Ag (#225), migration of a substitutional Mn impurity atom into a neighboring V_Ag, jump vector (0, 0.5, 0.5) in fractional coordinates, jump length 2.9 Å
functional: r2SCAN + a wind-force scattering model
remark: this method missed its lab check
wind effective valence times resistivity, K, with the current parallel to the atomic jump (negative sign for a wind force along the electron flow): -74 μΩ cm

intermetallic AuAl (#11), exchange of a host Au atom with a neighboring Au vacancy, Au(2e, NN Al at 2.61 Å) → equivalent site, 2.96 Å hop, fractional displacement (0.38, -0.5, 0.04), cell angle β = 92°
functional: PBEsol + a wind-force scattering model
remark: the same calculation in r2SCAN missed its lab check
wind effective valence times resistivity, K, with the current parallel to the atomic jump (negative sign for a wind force along the electron flow): -260 μΩ cm